formula & case & functional & remark & Zn 1s binding energy shift without final-state effects, relative to the Zn average in the defect-free film [eV] & initial-state ΔBE(Zn 1s) vs. the same atom without the defect [eV] \\
\hline
amorphous In-Zn oxide (In:Zn = 1:1) & Zn atom (neighbours O at 1.99, 2.00 and 2.06 Å; H at 1.66 Å; nearest metal Zn at 2.91 Å; 1.66 Å from the defect) at an O vacancy with one H 2.2 Å away (charge -1; as H on metal; the missing O was bonded to 2 In and 1 Zn; the metals nearest to the vacant site are Zn at 1.7 Å, In at 1.7 Å, In at 1.9 Å, Zn at 3.1 Å and Zn at 3.5 Å) & r2SCAN & not checked against measurements; a learned potential made the glass; it may ionize in a larger cell; metals trap two of the electrons, and in HSE06 such forms are almost never as stable as charge +1; without the cell's charged background, about 0.2 eV higher per unit of positive charge; with the core hole its sign may differ & -0.03 & 0.16 \\
non-crystalline Ga-Zn oxide of metal composition Ga:Zn = 1:5 & Zn atom (bonded to 4 O; 2.53 Å from the defect) at interstitial H (charge -1; as a hydroxyl; nearest metals Zn at 2.4 Å, Zn at 2.5 Å, Zn at 2.6 Å, Zn at 2.6 Å and Zn at 2.8 Å) & r2SCAN & not checked against measurements; a learned potential made the glass; it may ionize in a larger cell; metals trap two of the electrons, and in HSE06 such forms are almost never as stable as charge +1; includes a lasting rearrangement of the glass; without the cell's charged background, about 0.2 eV higher per unit of positive charge; with the core hole its sign may differ & 0.53 & 1.16 \\
amorphous In-Zn oxide (In:Zn = 1:3) & Zn atom (bonded to 4 O; 2.64 Å from the defect) at an O vacancy (charge 0; the missing O was bonded to 2 In and 1 Zn; nearest metals In at 2.0 Å, In at 2.1 Å, Zn at 2.6 Å, Zn at 2.8 Å and Zn at 3.4 Å) & r2SCAN & not checked against measurements; a learned potential made the glass; it may ionize in a larger cell; with the core hole its sign may differ & 0.21 & 0.44 \\
non-crystalline Ga-Zn oxide of metal composition Ga:Zn = 2:1 & Zn atom (bonded to 4 O; 3.84 Å from the defect) at interstitial H (charge -1; as H on metal; nearest metals Ga at 1.5 Å, Ga at 2.6 Å, Ga at 2.8 Å, Ga at 3.1 Å and Zn at 3.1 Å) & r2SCAN & not checked against measurements; a learned potential made the glass; usually not the lowest form at this charge; includes a lasting rearrangement of the glass; without the cell's charged background, about 0.2 eV higher per unit of positive charge; with the core hole its sign may differ & -0.20 & -0.27 \\
amorphous Ga-Zn oxide (Ga:Zn = 1:2) & Zn atom (bonded to 4 O; 2.54 Å from the defect) at interstitial H (charge +1; as a hydroxyl; nearest metals Ga at 2.4 Å, Zn at 2.5 Å, Zn at 2.5 Å, Zn at 2.7 Å and Zn at 2.7 Å) & r2SCAN & not checked against measurements; a learned potential made the glass; includes a lasting rearrangement of the glass; without the cell's charged background, about 0.2 eV higher per unit of positive charge; with the core hole its sign may differ & 0.34 & 0.04 \\